PBEsol run on ZrAuAl2 (P4/mmm, no. 123), lattice fixed to that of ZrAuGa2 finished: in-plane ρ_0 × λ (⊥ c) = 14.09 10⁻¹⁶ Ω m², ρ_0 × λ (∥ c) = 10.95 10⁻¹⁶ Ω m²
PBEsol run on TaMo2N3 (R32, no. 155) finished: in-plane ρ_0 × λ (⊥ c) = 7.983 10⁻¹⁶ Ω m², ρ_0 × λ (∥ c) = 6.303 10⁻¹⁶ Ω m², Poisson's ratio ν_H in the Hill approximation = 0.270, isotropic aggregate V_P = 7.515 km/s, aggregate shear-wave velocity V_S = 4.218 km/s, Debye temperature derived from elastic moduli = 645.4 K
PBEsol run on NbAl (P6_3/mmc, no. 194) finished: in-plane ρ_0 × λ (⊥ c) = 8.206 10⁻¹⁶ Ω m², ρ_0 × λ (∥ c) = 17.79 10⁻¹⁶ Ω m²
PBEsol run on YAg3Ge (P4mm, no. 99) finished: in-plane ρ_0 × λ (⊥ c) = 14.57 10⁻¹⁶ Ω m², ρ_0 × λ (∥ c) = 12.14 10⁻¹⁶ Ω m², Poisson's ratio ν_H in the Hill approximation = 0.380
r2SCAN run on MgScZr (I4mm) finished: in-plane ρ_0 × λ (⊥ c) = 17.83 10⁻¹⁶ Ω m², ρ_0 × λ (∥ c) = 39.65 10⁻¹⁶ Ω m²
r2SCAN+rVV10 run on YNiCuZn (R3m, no. 160) finished: in-plane ρ_0 × λ (⊥ c) = 8.170 10⁻¹⁶ Ω m², ρ_0 × λ (∥ c) = 17.20 10⁻¹⁶ Ω m²
PBEsol run on LaY3 (P-6m2, no. 187), lattice fixed to that of LaSc3 finished: in-plane ρ_0 × λ (⊥ c) = 11.50 10⁻¹⁶ Ω m², ρ_0 × λ (∥ c) = 8.931 10⁻¹⁶ Ω m²
r2SCAN run on Ba2MgCu (R3m, no. 160), lattice fixed to that of Ba2MgPd finished: in-plane ρ_0 × λ (⊥ c) = 20.38 10⁻¹⁶ Ω m², ρ_0 × λ (∥ c) = 26.67 10⁻¹⁶ Ω m²
PBEsol run on Ru2CuAl (P4/mmm) finished: in-plane ρ_0 × λ (⊥ c) = 6.988 10⁻¹⁶ Ω m², ρ_0 × λ (∥ c) = 6.875 10⁻¹⁶ Ω m², Poisson's ratio ν_H in the Hill approximation = 0.296, isotropic aggregate V_P = 6.322 km/s, aggregate shear-wave velocity V_S = 3.401 km/s, Debye temperature derived from elastic moduli = 483.9 K
r2SCAN run on Lu2N (R-3m, no. 166), lattice fixed to that of Sc2N finished: in-plane ρ_0 × λ (⊥ c) = 9.875 10⁻¹⁶ Ω m², ρ_0 × λ (∥ c) = 29.32 10⁻¹⁶ Ω m²
r2SCAN+rVV10 run on Zr2CO (R-3m), at 2 GPa finished: in-plane ρ_0 × λ (⊥ c) = 9.251 10⁻¹⁶ Ω m², ρ_0 × λ (∥ c) = 28.28 10⁻¹⁶ Ω m²
r2SCAN+rVV10 run on ZrTi2Cu (P4/mmm, no. 123) finished: in-plane ρ_0 × λ (⊥ c) = 13.91 10⁻¹⁶ Ω m², ρ_0 × λ (∥ c) = 40.93 10⁻¹⁶ Ω m²
r2SCAN run on MoPtNi2 (I4/mmm, no. 139) finished: in-plane ρ_0 × λ (⊥ c) = 6.507 10⁻¹⁶ Ω m², ρ_0 × λ (∥ c) = 25.50 10⁻¹⁶ Ω m², energy difference ΔE with respect to the I-4m2 phase = 58.74 meV/atom
WC run on platinum, under uniaxial strain of +1% in the [111] direction finished: in-plane ρ_0 × λ (⊥ c) = 3.429 10⁻¹⁶ Ω m², ρ_0 × λ (∥ c) = 3.625 10⁻¹⁶ Ω m²
PBEsol run on SrYGa (P4/nmm, no. 129) finished: in-plane ρ_0 × λ (⊥ c) = 30.26 10⁻¹⁶ Ω m², ρ_0 × λ (∥ c) = 71.67 10⁻¹⁶ Ω m², Poisson's ratio ν_H in the Hill approximation = 0.283, isotropic aggregate V_P = 3.587 km/s, aggregate shear-wave velocity V_S = 1.975 km/s, Debye temperature derived from elastic moduli = 208.8 K
r2SCAN run on Sc2NS (R3m, no. 160) finished: in-plane ρ_0 × λ (⊥ c) = 12.52 10⁻¹⁶ Ω m², ρ_0 × λ (∥ c) = 45.92 10⁻¹⁶ Ω m²
PBEsol run on LaRuCoAs2 (I-4m2, no. 119) finished: in-plane ρ_0 × λ (⊥ c) = 23.23 10⁻¹⁶ Ω m², ρ_0 × λ (∥ c) = 17.29 10⁻¹⁶ Ω m², Poisson's ratio ν_H in the Hill approximation = 0.303, isotropic aggregate V_P = 4.731 km/s, aggregate shear-wave velocity V_S = 2.514 km/s, Debye temperature derived from elastic moduli = 320.2 K
r2SCAN run on Mo2Si (I4/mmm, no. 139) finished: in-plane ρ_0 × λ (⊥ c) = 9.943 10⁻¹⁶ Ω m², ρ_0 × λ (∥ c) = 9.438 10⁻¹⁶ Ω m²
r2SCAN run on HfIrAu2 (P4/mmm, no. 123) finished: in-plane ρ_0 × λ (⊥ c) = 10.27 10⁻¹⁶ Ω m², ρ_0 × λ (∥ c) = 28.16 10⁻¹⁶ Ω m²
PBEsol run on ZrAgPdAl (I-4m2, no. 119), lattice fixed to that of ZrRhPdAl finished: in-plane ρ_0 × λ (⊥ c) = 18.05 10⁻¹⁶ Ω m², ρ_0 × λ (∥ c) = 28.56 10⁻¹⁶ Ω m²
PBEsol run on BaMg2CdGa (I4mm, no. 107) finished: in-plane ρ_0 × λ (⊥ c) = 17.94 10⁻¹⁶ Ω m², ρ_0 × λ (∥ c) = 15.74 10⁻¹⁶ Ω m², Poisson's ratio ν_H in the Hill approximation = 0.281, isotropic aggregate V_P = 3.718 km/s, aggregate shear-wave velocity V_S = 2.052 km/s, Debye temperature derived from elastic moduli = 227.8 K
r2SCAN run on TiAg2Sb (P4/mmm, no. 123), lattice fixed to that of TiCu2Sb finished: in-plane ρ_0 × λ (⊥ c) = 11.83 10⁻¹⁶ Ω m², ρ_0 × λ (∥ c) = 20.92 10⁻¹⁶ Ω m²
r2SCAN run on Nb (Im-3m), +2% biaxial strain in the (001) plane, other dimensions held finished: in-plane ρ_0 × λ (⊥ c) = 4.157 10⁻¹⁶ Ω m², ρ_0 × λ (∥ c) = 4.033 10⁻¹⁶ Ω m², strain energy = 16.65 meV/atom, mean in-plane stress σ_∥ (positive = tensile) = 6.862 GPa
SOGGA run on HfNbC (R3m, no. 160) finished: in-plane ρ_0 × λ (⊥ c) = 12.15 10⁻¹⁶ Ω m², ρ_0 × λ (∥ c) = 8.499 10⁻¹⁶ Ω m²
PBEsol run on copper monoxide (P4_2/mmc, no. 131) finished: in-plane ρ_0 × λ (⊥ c) = 15.91 10⁻¹⁶ Ω m², ρ_0 × λ (∥ c) = 8.045 10⁻¹⁶ Ω m²
PBEsol run on LaCuPdIn (R3m, no. 160), lattice fixed to that of LaPtPdIn finished: in-plane ρ_0 × λ (⊥ c) = 9.795 10⁻¹⁶ Ω m², ρ_0 × λ (∥ c) = 20.90 10⁻¹⁶ Ω m²
PBEsol run on RhPdZnGa (P4mm, no. 99) finished: in-plane ρ_0 × λ (⊥ c) = 11.36 10⁻¹⁶ Ω m², ρ_0 × λ (∥ c) = 20.14 10⁻¹⁶ Ω m², Poisson's ratio ν_H in the Hill approximation = 0.370
AM05 run on elemental tantalum (Im-3m, no. 229), ε = +2% along [001], all other strain components zero finished: in-plane ρ_0 × λ (⊥ c) = 4.267 10⁻¹⁶ Ω m², ρ_0 × λ (∥ c) = 4.490 10⁻¹⁶ Ω m²
r2SCAN run on TiCoAl2 (P4/mmm, no. 123) finished: in-plane ρ_0 × λ (⊥ c) = 10.06 10⁻¹⁶ Ω m², ρ_0 × λ (∥ c) = 10.61 10⁻¹⁶ Ω m²
r2SCAN run on VRu (P4/nmm, no. 129) finished: in-plane ρ_0 × λ (⊥ c) = 6.354 10⁻¹⁶ Ω m², ρ_0 × λ (∥ c) = 13.60 10⁻¹⁶ Ω m²
PBEsol run on Mg2LaZn3 (P6/mmm, no. 191) finished: in-plane ρ_0 × λ (⊥ c) = 18.39 10⁻¹⁶ Ω m², ρ_0 × λ (∥ c) = 11.65 10⁻¹⁶ Ω m², Poisson's ratio ν_H in the Hill approximation = 0.230, isotropic aggregate V_P = 4.526 km/s, aggregate shear-wave velocity V_S = 2.682 km/s, Debye temperature derived from elastic moduli = 326.7 K
PBEsol run on BaZn3Ga (I4mm, no. 107) finished: in-plane ρ_0 × λ (⊥ c) = 12.80 10⁻¹⁶ Ω m², ρ_0 × λ (∥ c) = 15.81 10⁻¹⁶ Ω m², Poisson's ratio ν_H in the Hill approximation = 0.313, isotropic aggregate V_P = 3.620 km/s, aggregate shear-wave velocity V_S = 1.889 km/s, Debye temperature derived from elastic moduli = 227.5 K